| Compound | Case | Method | Density of states within about 0.4 eV of the Fermi energy [states/eV per atom] |
|---|---|---|---|
| NiAs-type PtSn | Pt-site Si (SiPt), 1 in 16 | r²SCAN+SOC | 0.392 |